When InCoNiSc in F-43m, no. 216 is calculated with DFT (r2SCAN), the ΔEf is -0.4 eV atom⁻¹.
We ran hybrid DFT (HSE06) on MoTi2 in I4/mmm, no. 139 (remark: doubtful: it includes the strain energy of another functional's geometry) and found that its ΔEf is 0.0 eV atom⁻¹.
We ran PET-OMAD-S+D3(BJ) (machine-learned potential) on Zr2Cu4Se3S3 in Cm, no. 8 and found that its ΔEf is -0.8 eV atom⁻¹.
When CoW3 in Pm-3n, no. 223 is calculated with DFT (LDA) (remark: doubtful: it includes the strain energy of another functional's geometry), the ΔEf is 0.1 eV atom⁻¹.
When AgPd5Si in P4/mmm, no. 123 is calculated with optB88-vdW, the ΔEf is -0.3 eV atom⁻¹.
We ran TM on Na2RbH2F in I4/mmm, no. 139 and found that its ΔEf is -1.0 eV atom⁻¹.
When Zn4CdS2Te3 in R3m, no. 160 is calculated with SevenNet-l3i5 (machine-learned potential), the ΔEf is -0.5 eV atom⁻¹.
We ran WC on Si2CSn in Fmm2 and found that its ΔEf is 0.4 eV atom⁻¹.
We ran DFT (r2SCAN) on CdZn3Pd3Ba3Si2 in Cm, no. 8 and found that its ΔEf is -0.5 eV atom⁻¹.
We ran r²SCAN-L on Al2InSbAs2 in Immm, no. 71 (remark: doubtful: it includes the strain energy of another functional's geometry) and found that its ΔEf is -0.1 eV atom⁻¹.
We ran hybrid DFT (HSE06) on Mg2CaNSb in P4/mmm, no. 123 and found that its ΔEf is -0.8 eV atom⁻¹.
We ran r²SCAN+SOC on Cu3ZrSc2 in P4/mmm, no. 123 and found that its ΔEf is -0.2 eV atom⁻¹.
We ran PET-MAD-S 1.6 (machine-learned potential) on CaAl3Au4 in P4/mmm and found that its ΔEf is -0.4 eV atom⁻¹.
We ran DFT-PBEsol on RbKZn2As2 in P-3m1 and found that its ΔEf is -0.4 eV atom⁻¹.
We ran optB88-vdW on Zn4CdS4Te in R3m, no. 160 (remark: doubtful: it includes the strain energy of another functional's geometry) and found that its ΔEf is -0.8 eV atom⁻¹.
We ran WC on Hf2InAl in I-4m2 and found that its ΔEf is -0.3 eV atom⁻¹.
When CB4Cl6O in R3m, no. 160 is calculated with rVV10, the ΔEf is -0.8 eV atom⁻¹.
When GaAlIn4Sc6 in I4/mmm, no. 139 is calculated with DFT-PBEsol, the ΔEf is -0.5 eV atom⁻¹.
When BiSr2O2 in I4/mmm, no. 139 is calculated with DFT (r2SCAN), the ΔEf is -1.8 eV atom⁻¹.
We ran hybrid DFT (HSE06) on Al3CuIrRu in P2/m, no. 10 (remark: doubtful: it includes the strain energy of another functional's geometry) and found that its ΔEf is -0.5 eV atom⁻¹.
When TaNbN in P31m is calculated with DFT-PBEsol, the ΔEf is -1.1 eV atom⁻¹.
We ran DFT-PBEsol on HgAg2GeS4 in I-42m, no. 121 and found that its ΔEf is -0.2 eV atom⁻¹.
We ran optB88-vdW on ZnAgLiSiSe4 in I-4, no. 82 (remark: doubtful: it includes the strain energy of another functional's geometry) and found that its ΔEf is -0.6 eV atom⁻¹.
When TlAg2BSe4 in I-4, no. 82 is calculated with DFT (r2SCAN), the ΔEf is -0.2 eV atom⁻¹.
We ran DFT (r2SCAN) on PtRhTi in Imm2, no. 44 and found that its ΔEf is -0.8 eV atom⁻¹.
When CaClI in C2/m is calculated with PBEsol+D3 (remark: doubtful: it includes the strain energy of another functional's geometry), the ΔEf is -2.2 eV atom⁻¹.
When NbGaF6 in Fm-3m, no. 225 is calculated with DFT (r2SCAN), the ΔEf is -2.9 eV atom⁻¹.
When Cd4HgSe2Te3 in Imm2 is calculated with DFT (r2SCAN), the ΔEf is -0.6 eV atom⁻¹.
We ran hybrid DFT (HSE06) on Pb2SiS4 in Ama2 and found that its ΔEf is -0.7 eV atom⁻¹.
We ran vdW-DF-cx on Al2AgLiS4 in I-4, no. 82 and found that its ΔEf is -1.2 eV atom⁻¹.
When LaAuInGa2 in Imm2 is calculated with r²SCAN+SOC, the ΔEf is -0.7 eV atom⁻¹.
When W2MoHf3N6 in R32, no. 155 is calculated with DFT (r2SCAN), the ΔEf is -0.9 eV atom⁻¹.